Calculations on tungsten substituting for zinc near the interface of amorphous HfO₂ on amorphous InGaZn₄O₇ (a-HfO₂ side of interface 1, d = 0.3 Å) with HISS (remark: one site in one model; one charge is only metastable; includes a wider rearrangement of the stack; the same calculation in HSE06 missed its lab check) yield a (+3/+2) charge transition level above the a-InGaZn₄O₇ VBM of 4.07 eV.
With r2SCAN, we obtain for gallium interstitial close to the amorphous Al₂O₃/amorphous InGaZn₄O₇ interface (0.2 Å past interface 1 into the amorphous Al₂O₃, for q = +3 bound to 4 O, for q = +1 bound to 3 O + 2 Zn) (remark: one site in one model; one charge is only metastable; includes a wider rearrangement of the stack; the defect moves or rebonds away from this site; not converged with the cell's size; its depth differs with its charge; the same calculation in HSE06 missed its lab check) a (+3/+2) charge transition level above the a-InGaZn₄O₇ VBM of 2.13 eV and a (+3/+1) charge transition level above the a-InGaZn₄O₇ VBM of 1.66 eV.